compound  theory  remark  mean Born charge (La) [e]  mean Born charge (O) [e]  mean Born charge (Ta) [e]
La<sub>25</sub>Ta<sub>10.7</sub>O<sub>64.3</sub> glass  r²SCAN+rVV10  a learned potential made the glass  4.20  -2.55  5.52